DFT results

With r2SCAN, we obtain for TiCrB4 [P6/mmm] a shear modulus μ of 221 GPa and a Young's modulus of 511 GPa.

With r2SCAN, we obtain for Mg5SrGe3 [#129] a theoretical density of 3.42 g cm⁻³, an energy relative to competing phases of -2 meV/atom and a crystal binding energy relative to isolated atoms of 2.89 eV atom⁻¹.

Calculations on Ca3MoO5 [C2/m] with HSE06 yield a total magnetic moment per atom of 0.0 Bohr magnetons per atom.

With r²SCAN+U, we obtain for V2Sc4Fe8SrO24 [#164] a total magnetic moment per atom of 0.0 Bohr magnetons per atom.

Calculations on MnTiO3 [R3c] with r2SCAN yield a shear modulus μ of 73 GPa and a Young's modulus of 191 GPa.

Calculations on PdGeSb2S6 [#5] with r²SCAN+rVV10 yield a total magnetic moment per atom of 0.0 Bohr magnetons per atom.

With r²SCAN+rVV10, we obtain for In2PtGeS5 [#63] an average volume per atom of 21 Å^3/atom.

With r2SCAN, we obtain for Ca4Cu3S5 [P63/mmc] a formation energy from the elements of -1.6 eV atom⁻¹.

With r2SCAN, we obtain for Ga7B3 [#202] a formation energy from the elements of 0.2 eV atom⁻¹.

Calculations on Ca4TiSi4O14·5H2O [#1] with r²SCAN+rVV10 yield an average volume per atom of 10 Å^3/atom.

With r2SCAN, we obtain for Ga5Ge2 [Pnma] a theoretical density of 4.80 g cm⁻³, an energy relative to competing phases of 2 meV/atom and a crystal binding energy relative to isolated atoms of 3.13 eV atom⁻¹.

Calculations on Ga2N [#17] with r2SCAN yield a total magnetic moment per atom of 0.0 Bohr magnetons per atom.

Calculations on GaV3Hf2 [#194] with r2SCAN yield a formation energy from the elements of -0.2 eV atom⁻¹.

Calculations on Ti9Mo3Al4 [P4/mmm] with r2SCAN yield a bulk modulus B of 140 GPa.

With r²SCAN+U, we obtain for the (100) facet of Ga4FeNaO8 [#6] a surface energy γ of 1.2 J/m².

Calculations on the (103) facet of ordered Mg0.25Hg0.25Zn0.5Te [#82] with r²SCAN+rVV10 yield a surface energy γ of 0.5 J/m².

With r2SCAN, we obtain for Ba5GeN2 [#62] a total magnetic moment per atom of 0.0 Bohr magnetons per atom.

Calculations on ZnSrS2 [#127] with r2SCAN yield a total magnetic moment per atom of 0.0 Bohr magnetons per atom.

With r2SCAN, we obtain for V4Rh [C2/m] a shear modulus μ of 85 GPa and a Young's modulus of 227 GPa.

With r²SCAN+rVV10, we obtain for MnNi2Se3 [#59] a formation energy from the elements of -0.4 eV atom⁻¹.

Calculations on ScY3O6 [#148] with r2SCAN yield a bulk modulus B of 156 GPa.

With r²SCAN+U, we obtain for Co3Cu2O4 [#121] an average volume per atom of 12 Å^3/atom.

Calculations on YFeSi2 [Cmcm] with PBEsol yield a theoretical density of 5.23 g cm⁻³, an energy relative to competing phases of 62 meV/atom and a density of states at the Fermi level of 0.66 per eV per atom.

With r2SCAN, we obtain for Nb4RuBa3LiO15 [#2] a formation energy from the elements of -2.8 eV atom⁻¹.

Calculations on HfCu2O3 [#2] with r2SCAN yield a theoretical density of 8.16 g cm⁻³, an energy relative to competing phases of 98 meV/atom and a crystal binding energy relative to isolated atoms of 5.84 eV atom⁻¹.

With r2SCAN, we obtain for RuCa2O5 [#33] a formation energy from the elements of -2.2 eV atom⁻¹.

Calculations on GaMn3Zr2 [#194] with r2SCAN yield a bulk modulus B of 88 GPa.

Calculations on MnCaBa2Se4 [#62] with r2SCAN yield a maximum local magnetic moment of 4.23 Bohr magnetons, a magnetization of 0.00 T and a min(E_non-FM) − EFM of -26 meV per magnetic atom.

Calculations on Nb2SeS2 [P21/c] with optB88-vdW yield an average volume per atom of 19 Å^3/atom.

Calculations on Cs2MgGe4 [Cmcm] with r2SCAN yield a formation energy from the elements of -0.2 eV atom⁻¹.

With HSE06, we obtain for KNa2MnGa2O10H4 [#1] a calculated Eg (direct) of 2.29 eV and a calculated band-gap energy (incl. SOC) of 2.23 eV.

With r2SCAN, we obtain for the (001) facet of AlCoMn [#99] a surface energy γ of 1.7 J/m².